First-principles data

Task: estimate the r2SCAN result for indium diffusing by the vacancy mechanism in TiSi (space group Pnma) (on the Si site, paired with a V_Si, axes b < c < a, rich limits from the pure elements or spontaneous vacancy formation, competing phases ignored) (remark: this method missed its lab check; diffusion in real samples may be far faster).
Answer: diffusion activation energy at the equilibrium vacancy concentration under Ti-rich conditions 4.27 eV and diffusion activation energy at the equilibrium vacancy concentration under Si-rich conditions 5.88 eV

Q: What does RPBE on r2SCAN geometries give for platinum diffusing by the vacancy mechanism in MoC (space group P6̄m2) (substitutional on the Mo site, paired with a Mo vacancy, chemical potentials limited by the elemental phases or spontaneous vacancy formation, competing compounds neglected) (remark: the same calculation in r2SCAN missed its lab check; diffusion in real samples may be far faster)?
A: The diffusion activation energy at the equilibrium vacancy concentration under Mo-rich conditions is 8.11 eV and the diffusion activation energy at the equilibrium vacancy concentration under C-rich conditions is 7.74 eV.